Simulation summary

Mo₁₂CoSi₃ (Pmmm, no. 47) / r²SCAN / energy of formation: -0.2 eV per atom
Mn3Cr3S8 (R-3m) / r²SCAN / energy of formation: -1.1 eV per atom
La2IrPt3Al4 (P-4m2) / r²SCAN / energy of formation: -1.2 eV per atom
Zr₂Ge (I4/mmm, no. 139) / r²SCAN / energy of formation: -0.7 eV per atom